Computed values

tetragonal ordered Ga₀.₈Al₀.₂Sb in No. 82, (100) slab, thickness t = 19.4 Å
functional: HSE
remark: doubtful: it includes the strain energy of another functional's geometry
surface energy γ: 0.76 J/m²

thortveitite-type scandium pyrogermanate, (110) slab, thickness t = 5.1 Å
functional: HSE
surface energy γ: 0.94 J/m²

tetragonal Ru₂Co₂CuAl₅ intermetallic in No. 123, (110) slab, thickness t = 4.2 Å
functional: MACE-MPA-0 (machine-learned potential)
surface energy γ: 1.93 J/m²

InGaPSb in Pmm2, (100) surface, 18.9 Å film
functional: r²SCAN
surface energy γ: 0.37 J/m²